* ZnO [P63mc], wurtzite structure, in shear on (11-22) along [11-2-3], other stresses relaxed: RPBE true shear stress (at 19.2% shear strain) 6.26 GPa, true shear stress (at 21% shear strain) 5.73 GPa
* Mo (110), bare, full inhibitor layer of aniline (bound by aniline → C6H6N* + ½ H2), supercell area 1.54 nm², surface density 2.6 molecules per nm²: RPBE//r2SCAN+rVV10 (remark: r2SCAN+rVV10 missed its lab check on layers' densities and losses) mean reaction energy per molecule -0.65 eV, reaction energy of putting back the most weakly held molecule -0.08 eV
* diamond cubic silicon [Fd-3m], N_Si defect, spin magnetic moments of 0 and 1 μB in charge states +1 and 0, respectively: HSE06 (remark: other motions may carry the capture; the carrier changes its orbital on the way; such barriers missed their lab check, and real ones can be far lower) Marcus capture barrier (electron capture at charge +1) 0.06 eV
* MoCl5 adsorbed at the bare (110) facet of RuAl, associative (non-dissociative) adsorption at 1.00 nm⁻²: rev-vdW-DF2 (remark: at best metastable, as a reacted form is lower in r2SCAN+rVV10) shortest bond from adsorbate Mo to surface Al 2.56 Å
* ionizing electron–CHF2OCH3 collision producing CHF2O + CH3⁺ + 2e in the gas phase, parent molecule: difluoromethyl methyl ether: B2GP-PLYP-D3(BJ)//ωB97X-D3(BJ) (remark: this method's mean absolute error is over its lab check's limit) thermochemical threshold energy at 0 K 13.62 eV
* free-standing (110)-cut membrane of rutile-structured SnO2 (P42/mnm) comprising 8 cationic layers, clean surface: one-shot HSE06 on r2SCAN+rVV10 orbitals and geometries (remark: not checked against measurements; the k-mesh can miss a band edge) ionisation energy (mean of both faces) 8.62 eV
* the reaction TiCpCl* → TiCl* + (Cp)* on Al-terminated Al3Ti(110): r2SCAN+rVV10//rev-vdW-DF2 (remark: this method puts whole depositions too far uphill) reaction energy (each species adsorbed separately) 1.13 eV
* gaseous HOBr, name: hypobromous acid: CCSD(T)//ωB97X-D3(BJ) (remark: not checked against measurements) vertical ionization energy 10.65 eV, adiabatic ionization energy 10.56 eV, vertical electron affinity 0.15 eV, adiabatic electron affinity (the anion is in loosely held pieces) 1.84 eV, anion vertical detachment energy (the anion is in loosely held pieces) 3.97 eV
* wurtzite gallium(III) nitride [P63mc], K_Ga defect, charge state -2: r2SCAN distance from K to N (the 3 nearest N) 2.40 Å, stretching force constant between K and N (the 3 nearest N) 6.0 eV/Å², distance from K to N (the 4th nearest N) 2.44 Å, stretching force constant between K and N (the 4th nearest N) 5.3 eV/Å²
* an extra B atom in amorphous Ta2N, mean over cells, without zero-point energy: PBEsol on rescaled r2SCAN geometries (remark: not checked against measurements; a learned potential made the glass) solution energy at the most stable site (per atom, from α-rhombohedral B) -1.48 eV
* Lu-substituted Ga0.75Sc0.25N in the layered hexagonal phase, kept flat, with Lu at 12.5% cation-site occupancy, zero external stress, random alloy modelled by one Ga30Sc12Lu6N48 SQS: r2SCAN+rVV10 (remark: not checked against measurements) lattice constant a 3.486 Å, lattice constant c 4.597 Å
* OH-terminated monoclinic ZrO2(-111) (4.5 bridging OH nm⁻²), band of the bend of OH bonded to two Zr (the lower in wavenumber of 2 such; 2 modes per cell) at the reacting site after the step O-H* + HfCl4 → O-HfCl3* + HCl, lateral cell size 1.3 nm²: r2SCAN+rVV10 (remark: not checked against measurements; the product may have lower forms) infrared intensity (per cell, field normal to the surface) 15 km/mol
* bare Mo(110) versus amorphous TiO2 with 4.1 OH per nm², initial uptake of MoCl5 with no inhibitor, precursor at 10 Pa: transition-state theory on r2SCAN+rVV10 (no better than guessing on published processes) (remark: this method missed its lab check on sticking probabilities; first steps on ideal surfaces, not a film's selectivity; one patch of a glass that a learned potential made; this approach missed its lab check on selectivity; uptake on Mo(110) may be too high) log10 of the uptake rate on Mo(110) over that on TiO2 (250 °C) 0.0, log10 of the uptake rate on Mo(110) over that on TiO2 (400 °C) 0.1, log10 of the uptake rate on Mo(110) over that on TiO2 (550 °C) 0.4
* hexagonal Zr5Sn3C [P63/mcm], r2SCAN-relaxed structure: HSE06 + Boltzmann transport with a constant mean free path (remark: not checked against measurements) transverse orbital magnetoresistance Δρ/ρ (averaged over three axes, with field times mean free path at 100 T nm) 2.5 %, transverse orbital magnetoresistance Δρ/ρ (averaged over three axes, with field times mean free path at 1000 T nm) 55 %, longitudinal orbital magnetoresistance Δρ/ρ (averaged over three axes, with field times mean free path at 100 T nm) 1.2 %, longitudinal orbital magnetoresistance Δρ/ρ (averaged over three axes, with field times mean free path at 1000 T nm) 15 %
* a-InGaZnO (In:Ga:Zn = 4:2:3), O atom (bonded to 2 In and 2 Zn at 1.95 to 2.26 Å), undefected host, quenched structure no. 2: r2SCAN (remark: such values missed their lab check; a learned potential made the glass) quadrupole coupling C_Q of ¹⁷O -2.00 MHz, field-gradient asymmetry η 0.34
* YPd [Cmcm], axes a < c < b: PBEsol + Boltzmann transport with electron-phonon scattering (remark: the same calculation in r2SCAN missed its lab check) phonon-limited resistivity at 295 K (along a) 14.2 μΩ cm, phonon-limited resistivity at 295 K (along b) 24.4 μΩ cm, phonon-limited resistivity at 295 K (along c) 10.2 μΩ cm, phonon-limited resistivity at 295 K (from the conductivity's mean over directions) 14.3 μΩ cm, electron mean free path at 295 K, as ρλ over the phonon-limited resistivity 8.58 nm